Computed values

r2SCAN with spin–orbit coupling run on bismuth magnesium scandium oxide BiMg2ScO6 [No. 146], free holes finished: Seebeck coefficient at 300 K (doping 1e+18 per cm³) = 792 μV/K, Seebeck coefficient at 300 K (doping 1e+19 per cm³) = 594 μV/K, Seebeck coefficient at 300 K (doping 1e+20 per cm³) = 396 μV/K, Seebeck coefficient at 300 K (doping 1e+21 per cm³) = 204 μV/K
r2SCAN run on CeRu4P12 [Im-3], at 600 K finished: lattice thermal conductivity = 7.2 W/(m K), isotopically pure lattice thermal conductivity = 7.4 W/(m K), lattice thermal conductivity in 100 nm grains = 5.0 W/(m K), lattice thermal diffusivity = 2.8 mm²/s, isochoric heat capacity = 2.57 MJ/(m³ K), heat capacity weighted anharmonic linewidth percent of frequency = 0.75
r2SCAN+rVV10 and r2SCAN run on Ag2CdSiTe2Se2 [No. 42] finished: mean electronic permittivity = 8.33
HSE06 with spin–orbit coupling run on barium gallium tin hydride BaGaSnH [No. 156], n-type carriers finished: Seebeck coefficient at 600 K (doping 1e+18 per cm³) = -555 μV/K, Seebeck coefficient at 600 K (doping 1e+19 per cm³) = -364 μV/K, Seebeck coefficient at 600 K (doping 1e+20 per cm³) = -194 μV/K, Seebeck coefficient at 600 K (doping 1e+21 per cm³) = -68 μV/K
r2SCAN run on iridium silicide Ir3Si4 [No. 62] finished: mean phonon frequency (Ir) = 139 cm-1, mean phonon frequency (Si) = 346 cm-1
r2SCAN run on BeGeN2 [No. 33] finished: powder d = 2.01 pm/V, largest d with pump and harmonic polarised alike = 3.14 pm/V, Miller ratio = 0.033 pm/V
r2SCAN run on barium magnesium gallium nitride BaMg2Ga2N4 [No. 8], at 300 K finished: median free path (heat carriers) = 84 nm, median speed (heat carriers) = 3.4 km/s, median lifetime (heat carriers) = 22 ps
r2SCAN run on Ag3SbO4 [P4122] (remark: has imaginary modes; may be too low, without LO-TO splitting) finished: highest phonon frequency = 635 cm-1
r2SCAN run on sodium aluminum arsenide Na3AlAs2 [No. 72], at 300 K finished: cubic forces at classical thermal displacements percent of harmonic = 23, four phonon percent of heat carrying phonons scattering = 18, tunnelling percent of conductivity = 17
r2SCAN run on ZnSnAsP [No. 24] finished: rms displacement along one axis at 298 K (Zn) = 0.106 Å, rms displacement along one axis at 298 K (Sn) = 0.092 Å, rms displacement along one axis at 298 K (As) = 0.092 Å, rms displacement along one axis at 298 K (P) = 0.092 Å
HSE06 with spin–orbit coupling run on LaP3O9 [No. 20], n-type carriers finished: Seebeck coefficient at 600 K (doping 1e+18 per cm³) = -503 μV/K, Seebeck coefficient at 600 K (doping 1e+19 per cm³) = -306 μV/K, Seebeck coefficient at 600 K (doping 1e+20 per cm³) = -129 μV/K, Seebeck coefficient at 600 K (doping 1e+21 per cm³) = -28 μV/K
r2SCAN+rVV10 run on PtSeS [No. 12], at 300 K finished: cubic forces at classical thermal displacements percent of harmonic = 13, four phonon percent of heat carrying phonons scattering = 5, tunnelling percent of conductivity = 0.00
r2SCAN run on molybdenum carbide Mo2C [No. 164] finished: nearest neighbours (Mo–C) = 2.11 Å
r2SCAN+U run on Li2NiO2 [Immm], at 300 K finished: cubic forces at classical thermal displacements percent of harmonic = 17, four phonon percent of heat carrying phonons scattering = 6, tunnelling percent of conductivity = 1
r2SCAN run on Ba2CuO2Se [No. 123], at 600 K finished: lattice thermal conductivity = 1.9 W/(m K), isotopically pure lattice thermal conductivity = 1.9 W/(m K), lattice thermal conductivity in 100 nm grains = 1.7 W/(m K), lattice thermal diffusivity = 0.96 mm²/s, isochoric heat capacity = 2.01 MJ/(m³ K), heat capacity weighted anharmonic linewidth percent of frequency = 6.8
r2SCAN with spin–orbit coupling run on tetragonal TmAgTe2, free holes (remark: The undoped crystal's own electrons and holes change the coefficient by 10 μV/K or more up to 10¹⁸ per cm³ at 900 K, and the second set's often at heavier doping and lower temperature too. Those values hang on the gap, and on giving electrons and holes the same relaxation time. r2SCAN usually makes a gap too narrow. In the DFT code and without spin-orbit coupling, HSE06 gives these bands a gap of 1.40 eV) finished: highest power factor over relaxation time (300 K) = 5.5 ×10¹⁰ W/(m K² s), highest power factor over relaxation time (600 K) = 21 ×10¹⁰ W/(m K² s), highest power factor over relaxation time (900 K) = 44 ×10¹⁰ W/(m K² s)